First-principles data

Within HSE06+D3, Si2OS3 (P-31m, no. 162) is found to have a calculated minimum direct band gap of 4.93 eV, a theoretical density of 2.30 g/cm3 and a decomposition energy (negative if stable) of 54 meV/atom.
Na3(CN2)(N3) (Pm-3m, no. 221) was studied in HSE06, where its calculated minimum direct band gap equals 4.06 eV.